compound & symmetry & theory & theoretical band gap [eV] \\
\hline
SrLi2Al3 & P6/mmm & PBEsol & 0.00 \\